Calculated properties

When Li2CdSiTe2Se2 (#5) is calculated with rMS-RPBEl, the hole effective mass (harmonic mean over directions) is 1.207 m₀ and the energy of mixing ΔE_mix (reference states: Li2CdSiSe4 and Li2CdSiTe4, both in space group I-42m) is 6.043 meV/atom.